Simulation summary

Crystal  Case  Method  Remark  ¹⁷O quadrupolar coupling constant C_Q [MHz]
amorphous InGaZnO4  O atom (bonded to 2 In and 1 Ga; 2.80 Å from the defect) at an O vacancy (charge 0; the missing O was bonded to 2 In and 1 Ga; nearest metals In at 1.9 Å, In at 1.9 Å, Ga at 3.0 Å, In at 3.1 Å and Ga at 3.5 Å)  LAK on r²SCAN geometries  such values missed their lab check; a learned potential made the glass  4.43